With r²SCAN (CP2K, relaxed, arrangements: 3), we obtain for P moving along the O-Si⁴⁺-O linkage at the (111) Si/SiO$_{2}$ boundary strained by +3.7% (structure E, system charge +1, around site 34, 155° and 145° Si-O-Si bridges) a formation energy relative to the atom in crystalline Si and a host with the same charge of 2.32 eV. With HSE06, we obtain for Ga hopping along Si²⁺-CH2(for O)-Si³⁺ at a thick Si(001)/SiO2 interface, model F (across 10: Si-O-Si 134°) at -0.1% strain with charge +1 a formation energy relative to the atom in crystalline Si and a host with the same charge of 2.62 eV.